First-principles data

We ran HISS on a (0 1 0)-oriented surface of YSeO₃F (P2₁/m) (3.5 Å thick layer) and found that its calculated band gap is 5.63 eV. When a (0 1 0)-oriented surface of Rb₂H₂Te (C2/c) (5.9 Å thick layer) is calculated with DFT-HSE06, the calculated band gap is 2.75 eV. When a (1 1 0)-oriented surface of Rb₃CrH₆ (Fm-3m) (6.2 Å thick layer) is calculated with HISS, the calculated band gap is 3.97 eV. When the (11-20) surface of Pb2SnS2Te (P-3m1) (8.5 Å film) is calculated with DFT-HSE06, the calculated band gap is 1.59 eV.